First-principles data

UO2(OH)2·H2O (space group Cm) / r²SCAN+rVV10 / ρ: 4.59 g/cm³ / formation energy with respect to competing phases: 64 meV atom⁻¹ / E_coh: 4.84 eV atom⁻¹; vs observed: UO3(H2O)2 (schoepite, Pbca): density = 4.83 g/cm³ (X-ray density)
NH4FeS2 (space group C2/c) / r²SCAN / ρ: 2.17 g/cm³ / formation energy with respect to competing phases: -44 meV atom⁻¹ / E_coh: 3.55 eV atom⁻¹
thortveitite-type dimanganese diphosphate / r²SCAN+U / G: 53 GPa / tensile modulus: 139 GPa
TlTaO3 (space group Fd-3m) / PBE / formation energy: -2.26 eV atom⁻¹
HfTi3B4C2 (space group P63/mmc), no spin / r²SCAN / G: 227 GPa / tensile modulus: 523 GPa
KNb(CN)3 (space group P-6m2) / r²SCAN / volume: 17.5 Å^3/atom
TaMnCo2 (space group P3m1) / r²SCAN (remark: the magnetic order is undecided) / maximum local magnetic moment: 3.67 μ_B / μ_0M_s: 1.13 T / abs(P(E_F)): 0.0 % / energetic preference for ferromagnetism over the lowest-lying alternative ordering: 3 meV per magnetic atom
Li2MgS2 (space group P-4m2) / HSE06 / volume: 18.1 Å^3/atom
TlCu2NbS4 (space group Pbcm) / r²SCAN+rVV10 / theoretical E_g: 1.67 eV
antimony sesquioxide (Sb2O3) (space group I-43m) / PBE / ρ: 3.05 g/cm³ / formation energy with respect to competing phases: 74 meV atom⁻¹ / E_coh: 4.16 eV atom⁻¹; vs observed: Sb2O3 (phase not stated): cohesive energy = 4.14 eV per atom (heats of formation); Sb2O3 (valentinite, Pccn): density = 5.76 g/cm³
GdBiF6 (space group Amm2) / r²SCAN / incompressibility: 98 GPa
LaTiOsO6 (space group C2/m) / r²SCAN / formation energy: -2.63 eV atom⁻¹
Os7Si (space group P-6m2) / r²SCAN / formation energy: 0.15 eV atom⁻¹
BaSn(BO3)2 (space group R-3) / r²SCAN+rVV10 / formation energy: -2.66 eV atom⁻¹
Ba2AuH3 (space group P-3m1) / HSE06 / theoretical smallest direct gap: 2.88 eV / ρ: 5.94 g/cm³ / formation energy with respect to competing phases: 76 meV atom⁻¹
AuGaO2 (space group I41/a) / r²SCAN+rVV10 / formation energy: -1.06 eV atom⁻¹